We ran harmonic transition-state theory on optB88-vdW//rev-vdW-DF2 on the dissociation of adsorbed Al(C2H5)2F into adsorbed Al(C2H5)2 and F on the Al/Ir-terminated IrAl(110) surface (remark: the same calculation in rev-vdW-DF2 missed its lab check on barriers) and found that its lg(k_fwd/s⁻¹) at 200 °C is 4.0, its lg(k_fwd/s⁻¹) at 300 °C is 5.8, its lg(k_fwd/s⁻¹) at 400 °C is 7.1, its 300 °C reverse rate constant per site at unit coverages, log10(k/s⁻¹) is 13.1 and its log10 of the reactive uptake coefficient per gas-surface collision at T = 300 °C is 0.0.
We ran harmonic transition-state theory on r²SCAN+rVV10//rev-vdW-DF2 on the reaction SiHF3* → SiF3* + H* on Rh(111) (remark: the same calculation in rev-vdW-DF2 missed its lab check on barriers; it probably has a faster way to split; no saddle was found on the path; the slab's lower magnetic state isn't used) and found that its lg(k_fwd/s⁻¹) at 200 °C is 12.4, its lg(k_fwd/s⁻¹) at 300 °C is 12.6, its lg(k_fwd/s⁻¹) at 400 °C is 12.7, its 300 °C reverse rate constant per site at unit coverages, log10(k/s⁻¹) is -0.6 and its log10 of the reactive uptake coefficient per gas-surface collision at T = 300 °C is -0.2.
We ran harmonic transition-state theory on RPBE//rev-vdW-DF2 on the reaction Mo(PhEt)2* + O* → Mo(cyclo[C(CHCH3)CHCHCHCHCH])(PhEt)* + OH* on Mo(110) (PhEt: ethylbenzene) and found that its log10 of the forward reaction rate per site in s⁻¹ at unit coverages and 200 °C is -0.9, its log10 of the forward reaction rate per site in s⁻¹ at unit coverages and 300 °C is 1.5, its log10 of the forward reaction rate per site in s⁻¹ at unit coverages and 400 °C is 3.2 and its 300 °C reverse rate constant per site at unit coverages, log10(k/s⁻¹) is -8.3.
We ran harmonic transition-state theory on optB88-vdW//rev-vdW-DF2 on the step in which adsorbed Ti(NH)I4 and adsorbed H react to give adsorbed Ti(NH)I3 and adsorbed HI on N/Ti-terminated TiN(100) (remark: the same calculation in rev-vdW-DF2 missed its lab check on barriers; the barrier may be too low, as DFT didn't follow the whole path) and found that its log10 of the forward reaction rate per site in s⁻¹ at unit coverages and 200 °C is -0.6, its log10 of the forward reaction rate per site in s⁻¹ at unit coverages and 300 °C is 1.8, its log10 of the forward reaction rate per site in s⁻¹ at unit coverages and 400 °C is 3.5 and its 300 °C reverse rate constant per site at unit coverages, log10(k/s⁻¹) is 3.4.
We ran harmonic transition-state theory on RPBE//rev-vdW-DF2 on the dissociation step *CH3C(CH2)NC(CH3)N → *CH3C(CH2)N + *CH3CN on the (111) facet of Cu and found that its lg(k_fwd/s⁻¹) at 200 °C is -1.3, its lg(k_fwd/s⁻¹) at 300 °C is 1.3, its lg(k_fwd/s⁻¹) at 400 °C is 3.2 and its 300 °C reverse rate constant per site at unit coverages, log10(k/s⁻¹) is 4.8.
When the reaction CH3N* → CH2N* + H* on Mo/N-terminated β-Mo2N(001) is calculated with harmonic transition-state theory on optB88-vdW//rev-vdW-DF2 (remark: the same calculation in rev-vdW-DF2 missed its lab check on barriers), the lg(k_fwd/s⁻¹) at 200 °C is 7.5, the lg(k_fwd/s⁻¹) at 300 °C is 8.2, the lg(k_fwd/s⁻¹) at 400 °C is 8.8 and the 300 °C reverse rate constant per site at unit coverages, log10(k/s⁻¹) is 7.0.
When AlBr2Cl* → AlBr2* + Cl* on the Al-terminated Al3Ta(110) surface is calculated with harmonic transition-state theory on optB88-vdW//rev-vdW-DF2 (remark: the same calculation in rev-vdW-DF2 missed its lab check on barriers; no saddle was found on the path), the lg(k_fwd/s⁻¹) at 200 °C is 9.0, the lg(k_fwd/s⁻¹) at 300 °C is 9.9, the lg(k_fwd/s⁻¹) at 400 °C is 10.5 and the log10 of the reactive uptake coefficient per gas-surface collision at T = 300 °C is 0.0.
When the reaction Rh(CH2CHCH2)3* + H* → Rh(CH2CHCH2)2* + CH3CHCH2* on Si-terminated MnP-type RhSi(011) (axes b < a < c) is calculated with harmonic transition-state theory on RPBE//rev-vdW-DF2 (remark: the saddle is only one stage's, and another may be higher; the barrier may be too low, as DFT didn't follow the whole path; DFT didn't follow the whole path), the log10 of the forward reaction rate per site in s⁻¹ at unit coverages and 200 °C is 3.7, the log10 of the forward reaction rate per site in s⁻¹ at unit coverages and 300 °C is 5.4, the log10 of the forward reaction rate per site in s⁻¹ at unit coverages and 400 °C is 6.7 and the 300 °C reverse rate constant per site at unit coverages, log10(k/s⁻¹) is -7.2.
We ran harmonic transition-state theory on r²SCAN+rVV10//rev-vdW-DF2 on the SiO(a) → O(a) + Si(a) dissociation step on the Ru(10-15) facet (remark: the same calculation in rev-vdW-DF2 missed its lab check on barriers; the saddle has no imaginary mode on a rigid slab) and found that its lg(k_fwd/s⁻¹) at 200 °C is -0.3, its lg(k_fwd/s⁻¹) at 300 °C is 2.0, its lg(k_fwd/s⁻¹) at 400 °C is 3.6, its 300 °C reverse rate constant per site at unit coverages, log10(k/s⁻¹) is 0.1 and its log10 of the reactive uptake coefficient per gas-surface collision at T = 300 °C is 0.0.
We ran harmonic transition-state theory on RPBE//rev-vdW-DF2 on the dissociation of adsorbed AlHCl into adsorbed AlCl and H on the Al/Rh-terminated RhAl(110) surface (remark: a bond is so stretched that an adsorbate may be little more than its pieces) and found that its lg(k_fwd/s⁻¹) at 200 °C is 13.0, its lg(k_fwd/s⁻¹) at 300 °C is 13.0 and its lg(k_fwd/s⁻¹) at 400 °C is 13.0.
When the surface reaction SiBr3N(CH3)2(ads) → SiBr2N(CH3)2(ads) + Br(ads) on C49-TiSi2(021) with Si termination (lattice parameters a < c < b) is calculated with harmonic transition-state theory on rev-vdW-DF2 (remark: this method missed its lab check on barriers), the lg(k_fwd/s⁻¹) at 200 °C is 9.0, the lg(k_fwd/s⁻¹) at 300 °C is 9.6, the lg(k_fwd/s⁻¹) at 400 °C is 10.0, the 300 °C reverse rate constant per site at unit coverages, log10(k/s⁻¹) is -1.4 and the log10 of the reactive uptake coefficient per gas-surface collision at T = 300 °C is -2.7.
When the dissociation of adsorbed SiHF3 into adsorbed SiF3 and H on the Ni/Si-terminated NiSi(111) surface is calculated with harmonic transition-state theory on r²SCAN+rVV10//rev-vdW-DF2 (remark: the same calculation in rev-vdW-DF2 missed its lab check on barriers), the lg(k_fwd/s⁻¹) at 200 °C is 8.5, the lg(k_fwd/s⁻¹) at 300 °C is 9.0, the lg(k_fwd/s⁻¹) at 400 °C is 9.4, the 300 °C reverse rate constant per site at unit coverages, log10(k/s⁻¹) is -1.9 and the log10 of the reactive uptake coefficient per gas-surface collision at T = 300 °C is -3.9.
When the dissociation of adsorbed TaNF4 into adsorbed TaF4 and adsorbed N on the N-terminated (10-11) surface of ε-TaN is calculated with harmonic transition-state theory on r²SCAN+rVV10//rev-vdW-DF2 (remark: the same calculation in rev-vdW-DF2 missed its lab check on barriers; the saddle has no imaginary mode on a rigid slab; the barrier may be too low, as DFT didn't follow the whole path), the lg(k_fwd/s⁻¹) at 200 °C is -3.0, the lg(k_fwd/s⁻¹) at 300 °C is -0.2, the lg(k_fwd/s⁻¹) at 400 °C is 1.7 and the 300 °C reverse rate constant per site at unit coverages, log10(k/s⁻¹) is 3.7.
When the surface reaction Hf(HBr)NBr_ads → HfNBr_ads + HBr_ads at the Hf/N-terminated (100) surface of HfN is calculated with harmonic transition-state theory on rev-vdW-DF2 (remark: this method missed its lab check on barriers; the program warned about an electronic state; freeing the products takes more than this barrier; a reactant or product has no intact minimum; further bonds break past the saddle), the lg(k_fwd/s⁻¹) at 200 °C is 9.6, the lg(k_fwd/s⁻¹) at 300 °C is 10.2 and the lg(k_fwd/s⁻¹) at 400 °C is 10.6.
We ran harmonic transition-state theory on rev-vdW-DF2 on *CH3NH2 → *CH2NH2 + *H on t-MoSi2(112) (tetragonal phase, Si-terminated) (remark: this method missed its lab check on barriers; the barrier may be too low, as DFT didn't follow the whole path) and found that its lg(k_fwd/s⁻¹) at 200 °C is -3.0, its lg(k_fwd/s⁻¹) at 300 °C is -0.2, its lg(k_fwd/s⁻¹) at 400 °C is 1.9, its 300 °C reverse rate constant per site at unit coverages, log10(k/s⁻¹) is 0.1 and its log10 of the reactive uptake coefficient per gas-surface collision at T = 300 °C is -6.5.
We ran harmonic transition-state theory on optB88-vdW//rev-vdW-DF2 on the loss of one H atom from adsorbed CH3CH2CH to the Ir(111) surface, leaving CH3CH2C* and H* (remark: the same calculation in rev-vdW-DF2 missed its lab check on barriers; the saddle is mainly another motion than the bond's breaking) and found that its lg(k_fwd/s⁻¹) at 200 °C is 12.0, its lg(k_fwd/s⁻¹) at 300 °C is 12.1, its lg(k_fwd/s⁻¹) at 400 °C is 12.2 and its 300 °C reverse rate constant per site at unit coverages, log10(k/s⁻¹) is 3.4.